Calculated properties

With SevenNet-0 (machine-learned potential), we obtain for MnCo3 in Pm-3m an incompressibility of 113 GPa.